HSE06 on r2SCAN+rVV10 geometries gives Hf0.5Zr0.5O2 + 3.12 at.% Mg (cation basis), orthorhombic Pbca, antipolar, with 1.56% of O sites empty to balance the dopant charge (epitaxial constraint: polar phase (111), biaxial strain -1%, orientation of lowest energy for this phase, 1 SQS, Zr16Hf15MgO63) (remark: not checked against measurements) a HOMO offset relative to the polar Pca2_1 film, with levels aligned at the anions of -0.12 eV and an anion-aligned conduction band edge, with the polar Pca21 film's conduction band edge as zero of 0.08 eV.